Calculated properties

Within rev-vdW-DF2//r²SCAN+rVV10, GaAs (110) surface, bare before adsorption, with 3.0 × 10¹⁴ Cl atoms/cm² adsorbed (simulation cell with a 1.35 nm² cross-section parallel to the surface) (remark: a rebuilt layer, which a real surface needn't reach; r2SCAN+rVV10 missed its lab check on level shifts) is found to have a ΔV<sub>vac</sub> relative to the unmodified surface, referenced to the bulk-like potential in the slab interior of 0.84 eV. Ge(100)-(2×1), with one H on each dimer atom, after adsorbing 1.6 HF per nm² (1.28 nm² cell) was studied in r²SCAN+rVV10 (remark: a rebuilt layer, which a real surface needn't reach; from a provisional projection), where its average ICOHP of the H-Ge bonds for added H coordinated to 1 Ge equals -5.94 eV and its average H–Ge ICOBI of added H atoms coordinated to 1 Ge equals 0.94. Within hybrid DFT (HSE06), the complex formed by hafnium-site tungsten and a hydrogen interstitial in ordered Hf<sub>0.5</sub>Zr<sub>0.5</sub>O<sub>2</sub> in Pc, no. 7 (polar orthorhombic phase, Hf and Zr in alternate (001) planes, charge -2, spin 1/2, about C1 symmetry, nucleus: Zr with 7 O at 2.03 to 2.35 Å, 3.76 Å from the atom with the most spin) (remark: hardly checked against measurements for such a metal; the isotropic part is numerically unsure by about 3 MHz; the isotropic part lacks core polarization) is found to have an isotropic hyperfine parameter a for zirconium-91 of -8.00 MHz. Hafnium-site indium in ferroelectric orthorhombic HfO<sub>2</sub> (charge -2, spin 1/2, about C1 symmetry, nucleus: O with 3 Hf at 2.08 to 2.17 Å, 2.53 Å from the atom with the most spin) was studied in r²SCAN on HSE06 geometries (remark: this charge is never the stable one; the electron may be partly the host's own; the sign means little, as η is near 1), where its oxygen-17 quadrupole coupling constant (QCC) equals -1.33 MHz. Within hybrid DFT (HSE06), fluorine substituting for oxygen in amorphous indium gallium oxide with In:Ga = 1:5 (avg. of 6 sites, 1 In + 2 Ga around the substituted O position) (remark: a learned potential made the glass; not checked against measurements; some of its traps are shallow in r2SCAN, and may ionise in a larger cell) is found to have an E<sub>CBM</sub> - E(+1/-1) of -0.33 eV. Within r²SCAN on r²SCAN+rVV10 geometries, a free-standing (101) film of 5 cation layers cut from non-polar orthorhombic (Pbcn) ZrO2 (indexed on a 5.0 × 5.6 × 5.2 Å cell, bare) (remark: not checked against measurements; the Pbcn crystal isn't quite a minimum; it may have no barrier to the lower form; only metastable) is found to have a surface formation energy (mean of both faces) of 1.6 J m-2 and an absolute vacuum-level difference between the two surfaces of 0.38 eV. a single Bi adatom at a close-packed step of fcc Co(100) was studied in transition-state theory on r²SCAN+rVV10 with RPBE's prefactor (remark: this method missed its lab check on barriers), where its terrace site-to-site jump frequency per path at 25 °C equals 2400 s⁻¹, its terrace site-to-site jump frequency per path at 100 °C equals 140000 s⁻¹, its terrace site-to-site jump frequency per path at 250 °C equals 1.4e+07 s⁻¹ and its terrace site-to-site jump frequency per path at 400 °C equals 1.8e+08 s⁻¹. fluorine substituting for oxygen in amorphous gallium zinc oxide with Ga:Zn = 1:5 (O site, d(Ga–O) = 1.82, 1.84 Å and d(Zn–O) = 1.98 Å in the defect-free cell) was studied in DD-PBE0 (remark: a learned potential made the glass; not checked against measurements; one site in one model), where its Fermi level, counted upwards from the conduction band minimum, at which the ion takes two electrons and parts into a neutral O vacancy and a distant ion (charge +1) equals -0.09 eV. Within RPBE//r²SCAN+rVV10, the reaction Ta(NMe2)5 → Ta(NMe2)4* + NMe2* (dissociative adsorption) on bare α-Al2O3(0001) (calculated in a cell of 1.37 square nanometers) (remark: r2SCAN+rVV10 missed its lab check on barriers) is found to have a transition-state energy above the adsorbed reactants of 0.53 eV, a saddle-point energy relative to the reactant asymptote of 0.77 eV, an E<sub>a</sub>,rev of 1.94 eV and an overall ΔE‡ (greatest rise from any state to any that follows it) of 0.77 eV. The reaction Zr(PEt3)* + 4 F* → ZrF4(PEt3)(g) at the added Zr atom (originally bonded to 6 F) on β-ZrF<sub>4</sub>(100) with one extra ZrF<sub>4</sub> unit (simulation cell with a 1.54 nm² cross-section parallel to the surface) was studied in r²SCAN+rVV10 (remark: not checked against measurements; a state may be metastable), where its ΔE<sub>des</sub> of the etch product equals 2.65 eV. Within r²SCAN ΔSCF, the complex formed by gallium-site calcium and the gallium self-interstitial in wurtzite GaN (charge 0, atom: Ca with 4 N at 2.21 to 2.26 Å, part of the defect) (remark: such values missed their lab check, which had only other elements) is found to have a Ca 2p core-level binding energy shift relative to substitutional Ca on the Ga site in charge state -1 of 0.71 eV, an initial-state Ca 2p binding-energy shift with respect to the Ca_Ga defect with charge -1 of 0.75 eV and a core-hole screening contribution to the Ca 2p binding-energy shift with respect to substitutional Ca_Ga with charge -1 of -0.04 eV. Within r²SCAN molecular dynamics, the recoil ejection of RuCl from the surface of Cl-modified Ru(0001) (4.0 Cl nm⁻² added to the bare surface) (kick along the outward normal to the group fragment of 1 Ru and 1 Cl as a whole with ligands that it shared with its neighbours, which has 9 Ru-Ru and 2 Cl-Ru bonds to the surface and whose Ru lies 1.95 Å below the highest atom, 0.76 nm² cell at 0 K, one trajectory after a recoil of 9.425 eV) is found to have a rise of the fragment of 1 Ru and 1 Cl (at 154.68 fs) of 3.54 Å, a rise of the fragment of 1 Ru and 1 Cl (at 199.32 fs) of 4.02 Å and a rise of the fragment of 1 Ru and 1 Cl (at 257.37 fs) of 4.51 Å. the cleavage of the Si–Si bond in the Si cluster model Si(SiH<sub>3</sub>)(OH)<sub>2</sub>-SiH<sub>3</sub> by HF in water (4 additional explicit H₂O, etchant at 1 mol L⁻¹, associative reaction path) was studied in r²SCAN-D4/SMD//B3LYP-D4 (remark: this method missed its lab check), where its free energy of the pre-reaction complex with respect to the isolated reactants at 25 °C equals 11.2 kJ mol⁻¹, its free energy of the Si–F bond-forming transition state TS1 relative to the isolated reactants at 25 °C equals 52.4 kJ mol⁻¹, its Gibbs free energy of the intermediate (adduct) relative to the separated reactants at 25 °C equals 35.8 kJ mol⁻¹, its ΔG(TS2) vs. separated reactants (Si–Si cleavage, 2 H transfers, 25 °C) equals 66.5 kJ mol⁻¹ and its Gibbs free energy of the product complex relative to the separated reactants at 25 °C equals -106.0 kJ mol⁻¹. the aqueous cleavage of the Si-Si bond of SiF3-SiH2PH2 (a cluster model of phosphorus-doped silicon) by OH⁻ (3 further explicit waters, etchant at 1 mol/L, associative path) was studied in PBE0-D3(BJ)/SMD//B3LYP-D4 (remark: this method missed its lab check; the change with temperature is unreliable), where its log₁₀(k<sub>TST</sub>/s⁻¹) per bond (80 °C, [etchant] = 1 M) equals 2.9. The reaction Si-H* + V(NMe2)4 → Si-V(NMe2)3* + HNMe2 (ligand exchange on a hydrogen-ended surface) on Si(100) (2×1) surface with two H per dimer, one on each dimer atom (cell cross-section 1.18 nm² parallel to the surface) was studied in r²SCAN+rVV10 (remark: not checked against measurements), where its precursor-state adsorption energy before reaction (negative = bound) equals -0.65 eV, its reaction energy ΔE, separated reactants → separated products equals -0.16 eV, its reaction energy from separated reactants to adsorbed products, before desorption equals -0.13 eV and its desorption energy E<sub>des</sub> (gaseous product) equals -0.03 eV. Within DFT-PBEsol, a single copper adatom at the B-type step edge, with its triangular microfacet, on titanium (0001) is found to have a first-neighbor distance to Ti at the foot of the step of 2.52 Å and a magnitude of the Hirshfeld-partitioned spin moment at the step foot of 0.01 μ_B.